DFT results

## Bi₃Sr₈SbO₁₈ (P1̄), Na at the Sr position
derived from HSE06, and from the study of a defect (r²SCAN, against HSE06's band edges) results
distance from the dopant's acceptor transition level to the nearer of the VBM and CBM: 0.91 eV

## ordered Mg₀.₇₅Zn₀.₂₅S (P4̄3m), Li at the Mg position
derived from HSE06, and from the study of a defect (r²SCAN, against HSE06's band edges, with one trapped carrier's self-interaction removed) results
distance from the dopant's acceptor transition level to the nearer of the VBM and CBM: 1.13 eV

## Ta₂K₃As₄O₁₂Cl (P3̄), Ge at the As position
derived from HSE06, and from the study of a defect (r²SCAN, against HSE06's band edges) results
distance from the dopant's acceptor transition level to the nearer of the VBM and CBM: 2.10 eV

## La₃VO₇ (lanthanum vanadium oxide) (P6₃), Ca at the La position
derived from HSE06, and from the study of a defect (r²SCAN, against HSE06's band edges, with one trapped carrier's self-interaction removed) results
distance from the dopant's acceptor transition level to the nearer of the VBM and CBM: 1.08 eV

## ordered Ga₀.₅Al₀.₅N (Pmc2₁), Be at the Al position
derived from HSE06, and from the study of a defect (r²SCAN, against HSE06's band edges, with one trapped carrier's self-interaction removed) results
distance from the dopant's acceptor transition level to the nearer of the VBM and CBM: 0.94 eV

## ordered AlSb₀.₅P₀.₅ (I4̄2d), Be at the Al position
derived from HSE06 and from a hydrogen-like model (on r²SCAN+rVV10's band mass) results
distance from the dopant's acceptor transition level to the nearer of the VBM and CBM: 0.06 eV

## orthorhombic magnesium germanium nitride, Li at the Mg position
derived from HSE06, and from the study of a defect (r²SCAN, against HSE06's band edges, with one trapped carrier's self-interaction removed) results
distance from the dopant's acceptor transition level to the nearer of the VBM and CBM: 1.01 eV

## Ruddlesden-Popper barium orthostannate (I4/mmm), K at the Ba position
derived from HSE06, and from the study of a defect (r²SCAN, against HSE06's band edges, with one trapped carrier's self-interaction removed) results
distance from the dopant's acceptor transition level to the nearer of the VBM and CBM: 0.83 eV

## Rb₂Zn₂O₃ (rubidium zinc oxide) (C2/m), Li at the Zn position
derived from HSE06, and from the study of a defect (r²SCAN, against HSE06's band edges, with one trapped carrier's self-interaction removed) results
distance from the dopant's acceptor transition level to the nearer of the VBM and CBM: 1.22 eV